formula & functional & electric dipole moment [D] & ε_HOMO [eV] & theoretical H-L gap [eV] & zero-point correction [kJ/mol] & standard-state entropy at 298 K [J/(mol K)] & strongest IR band position (harmonic) [cm⁻¹] \\
\hline
gaseous La(SMe)3 & PBE0-D3(BJ) & 0.01 & -6.58 & 4.70 & 303.0 & 479 & 319 \\
gaseous Ge(OH) & PBE0-D3(BJ) & 1.25 & -4.77 & 2.38 & 32.0 & 252 & 682 \\